[derived from HSE06 and from an estimate of the branch point (r²SCAN)] In2AlN3 (Cmc2_1): shifted CNL position E_CNL − E_C = 0.141 eV
[derived from HSE06 and from an estimate of the branch point (r²SCAN)] orthorhombic zinc tin nitride (Pna2_1): shifted CNL position E_CNL − E_C = 0.385 eV